Calculated properties

With r²SCAN+rVV10, we obtain for AgCu₂Sn (Fm-3m, no. 225) (remark: doubtful: it includes the strain energy of another functional's geometry) an E_f of 0.09 eV/atom.
With DFT-PBE, we obtain for LuYAl₂O₆ (R32, no. 155) (remark: doubtful: it includes the strain energy of another functional's geometry) an E_f of -3.25 eV/atom.
With DFT-PBEsol, we obtain for PdAg₂Sn (Fm-3m, no. 225) an E_f of -0.11 eV/atom.
With DFT-PBEsol, we obtain for Co₂Ga (Cmmm, no. 65) an E_f of 0.00 eV/atom.
Calculations on a 2D form of BiSb₃Te₆ with DFT-PBEsol (remark: doubtful: it includes the strain energy of another functional's geometry) yield an E_f of -0.09 eV/atom.
With DFT-PBE, we obtain for Nb₂Ti₂CN (Pm, no. 6) an E_f of -0.89 eV/atom.
Calculations on ordered Cd₀.₅Zn₀.₅Se (P-4m2, no. 115) with r²SCAN+D3(BJ) (remark: doubtful: it includes the strain energy of another functional's geometry) yield an E_f of -0.75 eV/atom.
Calculations on ordered GaP₀.₈As₀.₂ (R3m, no. 160) with PET-OMat-S (machine-learned potential) yield an E_f of -0.40 eV/atom.
Calculations on ordered Hg₀.₅Zn₀.₅Se (P3m1, no. 156) with r²SCAN+D3(BJ) (remark: doubtful: it includes the strain energy of another functional's geometry) yield an E_f of -0.50 eV/atom.
With revTPSS, we obtain for Ge₂As₂Te₅ (P3m1, no. 156) (remark: doubtful: it includes the strain energy of another functional's geometry) an E_f of -0.01 eV/atom.
With DFT-PBE, we obtain for Sr₃ZnIrO₆ (R-3c, no. 167) (remark: doubtful: it includes the strain energy of another functional's geometry) an E_f of -2.17 eV/atom.
With DFT-PBEsol, we obtain for Ga₄N₃P (Amm2, no. 38) an E_f of -0.34 eV/atom.